Calculated properties

[PET-OMat-S (machine-learned potential)] rock-salt carborundum (#225): E − E(P3m1) = 754.6 meV atom⁻¹